DFT results

PBEsol predicts that Zn$_5$SSe$_3$Te (Imm2) has a CBM effective mass of 0.10 m_0. vdW-DF2 predicts that Lu$_3$RhNi$_2$ (P4/mmm) has a density of states within about 0.2 eV of the Fermi energy of 0.659 states/eV per atom, a Voigt–Reuss–Hill shear modulus of 34.87 GPa, a Young's modulus (Voigt–Reuss–Hill average) of 92.82 GPa, a C$_{11}$ of 134.5 GPa, a C$_{12}$ of 71.27 GPa and a C$_{13}$ of 66.94 GPa.